First-principles data

According to RPBE, InGaP$_{2}$ (P3m1) (remark: doubtful: it includes the strain energy of another functional's geometry) has a formation energy of -0.30 eV/atom. At the PET-OMat-S (machine-learned potential) level, NbNi (R-3m) shows a formation energy of 0.13 eV/atom. Experiment gives NbNi (phase not stated) a formation enthalpy of -45.2 kJ/mol. According to DFT (LDA), Li$_{2}$I$_{3}$ (R$\bar{3}$c) has a calculated band gap of 0.00 eV. According to DFT-r2SCAN, BaAl2TiO6 (P4/mmm) (on the lattice of BaAl2HfO6) has a mean distance to the nearest neighbour of 1.987 Å and a mean distance from the Ti site to its 12 nearest neighbours of 2.502 Å. According to DFT-r2SCAN, Pb$_{4}$Sb$_{2}$S$_{5}$Te$_{2}$ (R$\bar{3}$m) (remark: doubtful: it includes the strain energy of another functional's geometry) has a formation energy of -0.50 eV/atom. According to DFT-PBE, LuAl$_{2}$ (Fd$\bar{3}$m) (with the lattice vectors of YAl$_{2}$) has a mean distance to the nearest neighbour of 2.944 Å and a mean distance from the Lu site to its 16 nearest neighbours of 3.301 Å. At the rev-vdW-DF2 level, Zr2Sn3S5Se5 (P3m1) shows a mean electron effective mass of 0.61 m_e. According to DFT (LDA), SnGeSeTe (R3m) has a shear modulus (Hill average) of 30.13 GPa, a Young's modulus (Hill average) of 74.09 GPa, an elastic constant C11 of 101.8 GPa, an elastic constant C12 of 23.56 GPa, an elastic constant C13 of 29.79 GPa and an elastic constant C33 of 55.22 GPa. According to DFT-PBE, ZrGeO4 (P21) has a mean electron effective mass of 0.57 m_e. At the RPBE level, cadmium selenide (Fm$\bar{3}$m) (remark: doubtful) shows a density of states within about 0.2 eV of the Fermi level of 0.127 states/eV per atom. According to WC, SiSn (Fm$\bar{3}$m) has a volume of 21.8 Å³/atom. According to DFT-PBEsol, titanium(III) oxyfluoride (R$\bar{3}$m) (+1% (0001) biaxial strain) has a lattice constant a of 3.482 Å, a lattice constant c of 17.07 Å, a density of 4.606 g/cm³, a mean distance to the nearest neighbour of 2.084 Å, a shortest distance from O to its first shell of neighbours of 2.009 Å and a longest distance from O to its first shell of neighbours of 2.057 Å. As measured, unstrained TiOF (rutile, P42/mnm) has a density of 4.22 g/cm³ (X-ray density, X-ray cell).